{"compound": "Al₂O₃ (aluminium oxide)", "space_group": "R3̄c, No. 167", "system": "(101̄1) facet, corundum-type structure, 15.7 Å slab, with a stepped cut in a cell of 5.13 × 8.46 Å at 95°", "method": "DFT-r2SCAN", "remark": "may be a surface state", "ionization energy from the highest occupied level [eV]": 7.78}
{"compound": "C (carbon)", "space_group": "Fd3̄m, No. 227", "system": "(311) facet, 18.2 Å slab, cut between atomic planes 0.80 Å apart, reconstructed in a cell of 4.36 × 5.03 Å at 107°", "method": "DFT-r2SCAN", "remark": "may be a surface state", "ionization energy from the highest occupied level [eV]": 6.21}
{"compound": "KTaO₃ (potassium tantalum oxide)", "space_group": "Pm3̄m, No. 221", "system": "(100) facet, cubic perovskite structure, 16.0 Å slab, with a stepped cut in a cell of 5.64 × 5.64 Å", "method": "DFT-r2SCAN", "remark": "may depend on the slab's thickness; may be a surface state", "ionization energy from the highest occupied level [eV]": 4.65}